Calculated properties

| Formula | Symmetry | Theory | Remark | Calculated energy gap [eV] |
|---|---|---|---|---|
| AgCo2Te4 | Fd-3m | HSE | - | 0.00 |
| monoclinic Ti5S8 | Cm, #8 | HSE | - | 0.00 |
| tetragonal Y8BiSb5 | I-4, #82 | r2SCAN+rVV10 | - | 0.00 |
| C22H24O16Pr2 | P-1 | HSE | 4f levels left out | 4.59 |